1. ZrPd2Au [I4/mmm]: PET-OMat-S (machine-learned potential) (remark: without LO-TO splitting) top zone-centre optical mode 170 cm^-1
2. Ag₂RuSc₃ [P4/mmm], under uniaxial strain of -1% in the [001] direction: DFT-PBEsol (remark: without LO-TO splitting) top zone-centre optical mode 294 cm^-1
3. ZnRh₂Co [Cmmm], at the lattice parameters of IrRh₂Zn: DFT-PBEsol (remark: without LO-TO splitting) top zone-centre optical mode 238 cm^-1
4. YCs₂SbTe₄ [P2/m]: DFT-PBEsol (remark: without LO-TO splitting) top zone-centre optical mode 167 cm^-1